r2SCAN+rVV10 shifted to the HSE06 gap run on monoclinic Cu(HSeO₃)₂·2H₂O (No. 14) finished: threshold energy for direct absorption of 1 per micrometer = 4.07 eV, theoretical onset energy in excess of the band gap Eg = 0.02 eV, threshold energy for direct absorption of 10 per micrometer = 4.19 eV, direct optical absorption coefficient α at λ = 589 nm = 0.00 per μm, ideal solar cell efficiency for a 0.5 μm thick absorber with direct absorption only = 0.0 %
DFT (r2SCAN) run on HfNi9Sn2 (P4/mmm) (remark: metallic, and in good metals electrons carry most of the heat) finished: ratio of bulk to shear moduli (K/G) = 2.12, longitudinal sound velocity = 5.46 km s⁻¹, transverse wave speed cT = 2.94 km s⁻¹, average elastic wave velocity vm = 3.28 km s⁻¹, TD = 420 K, κph,min = 1.2 W/mK